Simulation summary

hafnium zirconate (HfZrO₄) in No. 7, point defect La_Hf, polar orthorhombic phase, Hf and Zr in alternate (001) planes, charge +1, spin 1, about C1 symmetry, nucleus: Zr with 7 O at 2.03 to 2.28 Å, 8.3 Å from the atom with the most spin; DD-PBE0 on HSE06 geometries (remark: a lower, rearranged state exists; the defect's images may have set the spin's place); ⁹¹Zr nuclear quadrupole coupling constant (NQCC) 23.9 MHz; site spin magnetisation (Voronoi-cell integration) 0.008 electrons
m-zirconium(IV) oxide, Ta_Zr-Al_Zr complex, charge +1, spin 1/2, about C1 symmetry, nucleus: Zr with 7 O at 2.04 to 2.36 Å, 2.36 Å from the atom with the most spin; PBEsol on HSE06 geometries (remark: a lower, rearranged state exists); ⁹¹Zr nuclear quadrupole coupling constant (NQCC) -31.8 MHz; site spin magnetisation (Voronoi-cell integration) -0.010 electrons